DFT results

| formula | symmetry | system | experiment | method | remark | result |
|---|---|---|---|---|---|---|
| CaCdPH | P63mc | - | - | GGA-PBEsol | - | compression modulus 56 GPa |
| corundum-type Ti₂O₃ | No. 167 | palladium incorporated on the titanium sublattice, substitution level 1/16 | - | GGA-PBEsol | - | energy of substitution 4.77 eV |
| Hf₃BSe₃ | No. 11 | neutral vacancy on the boron sublattice, 28-atom supercell, referenced to the pure elements | - | r²SCAN | - | ΔEf 2.94 eV |
| CuGeO₃ | - | neutral vacancy on the oxygen sublattice (site 2 of 3) in a sheet, 30-atom host supercell | - | GAM | not the ground state; doubtful: the moment doesn't fit the electron count, so bands are partly filled on this k-mesh | net spin magnetization integrated over the cell 4.665 μB; largest atomic spin magnetic moment 0.543 μB |
| BiLaNa₂Te₄ | No. 10 | - | - | DFT-LDA | - | computed largest Eg near the Fermi energy 1.214 eV; computed HOMO-LUMO gap 1.214 eV |
| Li₉Cs₆S₂Br₁₃ | No. 1 | middle dopant–dopant configuration | - | HISS | doubtful: it includes the strain energy of another functional's geometry | energy of the pair relative to the two isolated defects -1.819 eV |
| Zn₅Hf₄Ca | No. 123 | - | - | PET-OMAD-S (machine-learned potential) | - | lowest zone-center optical phonon frequency (negative if imaginary) 44.90 cm-1 |
| Zn₂CuY₃Mg₃(101̄0) surface | No. 189 | t_film = 12.8 Å | - | GGA-PBEsol | - | surface energy 1.31 J/m² |
| CoFeSi(101̄0) surface | No. 189 | t_film = 20.3 Å | - | r²SCAN | - | average DOS within approximately ±0.2 eV of the Fermi level 0.491 states/eV per atom; spin polarization P close to the Fermi level -49.54 %; largest atomic spin magnetic moment 2.852 μB |
| triclinic CuWO4 | P-1 | (100) surface, 13.9 Å film | - | r²SCAN | not the ground state | net magnetization 0.17 μ_B/atom |
| Ta₂O₅ | No. 12 | - | Ta2O5 (phase not stated): band gap = 4.0 eV (approximate) | r²SCAN | doubtful: it relaxed to a cell whose proportions differ from the given one's by over 8% | computed energy band gap 3.61 eV |
| ordered Mg₀.₅Zn₀.₅S₀.₂₅Te₀.₇₅ | No. 6 | neutral vacancy on the magnesium sublattice (next to 4 Te), 32-atom host supercell | - | GGA-PBEsol | doubtful: the moment doesn't fit the electron count, so bands are partly filled on this k-mesh | computed largest Eg near the Fermi energy 1.207 eV; computed HOMO-LUMO gap 0.000 eV |
| MgRb₂Cl₂Br₂(001) surface | No. 139 | t_film = 8.4 Å | - | r²SCAN | - | E_vac − E_CBM 1.07 eV |
| Ti₄Hf₄C₅ | No. 160 | - | - | mBEEF | doubtful: the average over energy may be far from the value at the Fermi level itself, and can even change the other way | average DOS within approximately ±0.4 eV of the Fermi level 0.431 states/eV per atom |
| Bi₄Rh₂Mg(101̄1) surface | No. 166 | t_film = 7.7 Å | - | HSE | doubtful: it includes the strain energy of another functional's geometry | surface energy 0.69 J/m² |
| Hf2Zr2Ta3NbSn4 | C2 | - | - | PET-OMat-S (machine-learned potential) | - | compression modulus 129 GPa |